{"formula": "polar Pca2₁ HfO2 with cation-site fractions of 6.25% Ca and 12.5% Ta", "case": "at zero stress, one Hf26Ta4Ca2O64 SQS realization, spatially uniform switching, roles of polar and spacer layers exchanged", "xc": "r2SCAN", "remark": "not checked against measurements", "energy barrier to polarisation reversal, ΔE_b [meV per formula unit]": 41.9, "energy of the polarization-reversed state with respect to the starting state, for a fixed dopant arrangement [meV per formula unit]": 4.5, "half the switched polarization along c [μC/cm2]": 51.1}
{"formula": "polar Pca2₁ HfO2 with cation-site fractions of 6.25% Y and 6.25% Ta", "case": "biaxially strained (0%) (001) film, single Hf28Y2Ta2O64 SQS, coherent polarization reversal through the tetragonal structure", "xc": "r2SCAN", "remark": "not checked against measurements", "energy barrier to polarisation reversal, ΔE_b [meV per formula unit]": 70.5, "energy of the polarization-reversed state with respect to the starting state, for a fixed dopant arrangement [meV per formula unit]": -3.7, "half the switched polarization along c [μC/cm2]": 51.2}
{"formula": "Be and Sn co-doped wurtzite AlN (16.7% and 16.7% of cation sites, respectively)", "case": "no applied stress, one quasirandom Al32Be8Sn8N48 supercell, lowest-energy route found for polarity inversion of 48 f.u., path unconstrained", "xc": "PBEsol", "remark": "not checked against measurements", "energy barrier to polarisation reversal, ΔE_b [meV per formula unit]": 73.0}
{"formula": "w-ZnO with 4.17% S on the anion sublattice", "case": "stress-free conditions, Zn48O46S2 computational cell, concerted polarization reversal of the whole cell via the layered hexagonal geometry", "xc": "PBEsol", "remark": "not checked against measurements", "energy barrier to polarisation reversal, ΔE_b [meV per formula unit]": 140.4, "energy of the polarization-reversed state with respect to the starting state, for a fixed dopant arrangement [meV per formula unit]": 0.0, "half the switched polarization along c [μC/cm2]": 84.5}
{"formula": "polar orthorhombic (Pca21) HfO2 with Sc on 9.38% of the cation sites and V on 9.38% of the cation sites", "case": "stress-free, one quasi-random Hf26Sc3V3O64 cell, uniform polarization reversal with oxygen crossing the cation planes, through Pbcm", "xc": "LDA", "remark": "not checked against measurements", "energy barrier to polarisation reversal, ΔE_b [meV per formula unit]": 114.7, "energy of the polarization-reversed state with respect to the starting state, for a fixed dopant arrangement [meV per formula unit]": 4.6, "half the switched polarization along c [μC/cm2]": 75.7}
{"formula": "polar Pca2₁ phase of Hf0.5Zr0.5O2 with 12.5 cat.% Ta and N on 6.25% of anion sites", "case": "no applied stress, one quasirandom Hf14Zr14Ta4O60N4 supercell, lowest-energy route found for polarity inversion of 32 f.u., path unconstrained", "xc": "r2SCAN+rVV10", "remark": "not checked against measurements", "energy barrier to polarisation reversal, ΔE_b [meV per formula unit]": 55.1}
{"formula": "wurtzite AlN with Si on 6.25% of the cation sites and compensating vacancies on 2.08% of the cation sites", "case": "(0001) film at -2% biaxial strain, one quasi-random Al44Si3N48 cell, uniform polarization reversal through the layered hexagonal structure", "xc": "HSE06 on r2SCAN+rVV10 geometries", "remark": "not checked against measurements", "energy barrier to polarisation reversal, ΔE_b [meV per formula unit]": 553.1}
{"formula": "polar orthorhombic (Pca21) HfO2 with Lu on 6.25% of the cation sites and compensating vacancies on 1.56% of the O sites", "case": "(111) film, ε_xx = ε_yy = -2%, single SQS cell (Hf30Lu2O63), lowest unconstrained switching pathway found, 32 f.u. switched", "xc": "r2SCAN+rVV10", "remark": "not checked against measurements", "energy barrier to polarisation reversal, ΔE_b [meV per formula unit]": 41.6}